r2SCAN meta-GGA gives Y3SiS2 (No. 71) a volume per atom of 22.6 Å³ per atom.
r2SCAN meta-GGA gives Y4CSe3 (No. 139) a net spin moment of 0.00 μB/atom.
r2SCAN meta-GGA predicts that SnTl2SeS2 (No. 12) has a volume per atom of 29.3 Å³ per atom.
r2SCAN+rVV10 predicts that the (010) face of AlCuTeS (No. 9) has a semi-local DFT electron affinity (EA) of 3.57 eV and a semi-local DFT ionization potential (IP) of 5.36 eV.
r2SCAN+rVV10 gives Cu2RhTi (No. 139) a compression modulus of 195 GPa.
r2SCAN meta-GGA predicts that Ca4Mn2O7 (Cmce) has a calculated density of 3.96 g/cm³, a formation energy with respect to competing phases of 11 meV per atom and an atomization energy per atom of 5.49 eV/atom.
the study of a defect (r2SCAN, against HSE06's band edges) gives interstitial Mg in YAl2N3 (Cmc21) a ΔH_f of the defect at E_F = E_VBM + E_g/2 in its most favorable growth limit of 1.88 eV and an energy to form the interstitial from its elemental reservoir at a mid-gap Fermi level of 1.88 eV.
r2SCAN meta-GGA predicts that Sc5Se6 (No. 12) (no spin) has a calculated density of 4.82 g/cm³, an atomization energy per atom of 5.13 eV/atom and a N(E_F) of 0.38 per eV per atom.